cobalt metastannate (CoSnO₃) in R-3, rhombohedral by rev-vdW-DF2 => largest atomic spin magnetic moment 2.572 μ_B
KLaTi2O6 in Amm2, neutral O vacancy (site 3 of 3), 30-atom cell by GGA-PBE => largest atomic spin magnetic moment 0.008 μ_B
lacunar spinel V₄GaS₈ in F-43m, cubic, (001)-oriented surface, 9.7 Å thick film by GGA-PBE => largest atomic spin magnetic moment 1.339 μ_B
ordered Zn₀.₅Cd₀.₅Se in R3m, rhombohedral, neutral zinc vacancy, supercell size: 28 atoms by GGA-PBE => largest atomic spin magnetic moment 0.000 μ_B
alpha-gadolinium metal, (0001)-oriented surface, 5.8 Å thick film by revPBE => largest atomic spin magnetic moment 8.154 μ_B
chromium silicon tritelluride (CrSiTe₃) in R-3, rhombohedral, free-standing 2D crystal, 2L by HSE06 => largest atomic spin magnetic moment 3.430 μ_B
PbBiFeZrO₆ in Imm2, orthorhombic by GGA-PBEsol => largest atomic spin magnetic moment 3.898 μ_B
cubic Laves phase dysprosium dialuminide by r²SCAN => largest atomic spin magnetic moment 4.855 μ_B; vs experiment: ordered moment 9.1 μB (C15, for Dy, neutron diffraction)
Cr₂F₃Cl₃ in R3, rhombohedral by rev-vdW-DF2 => largest atomic spin magnetic moment 2.838 μ_B
LiBa₃Ru₂O₉ in P6₃/mmc, hexagonal by HSEsol (remark: not the ground state) => largest atomic spin magnetic moment 1.263 μ_B
sodium octafluoroprotactinate (Na₃PaF₈) in I4/mmm, tetragonal, neutral protactinium self-interstitial, supercell size: 24 atoms by GGA-PBEsol (remark: doubtful) => largest atomic spin magnetic moment 0.964 μ_B
hafnium pentatelluride (HfTe₅) in Cmcm, orthorhombic, neutral tellurium vacancy (next to 1 Hf and 5 Te), supercell size: 36 atoms by HSE06 => largest atomic spin magnetic moment 0.000 μ_B